DFT results

## Si: silicon with 1 Sb added and 3 Si removed, in charge state +1, structure 06dae6
PBEsol results
energy from the start: 0.79 eV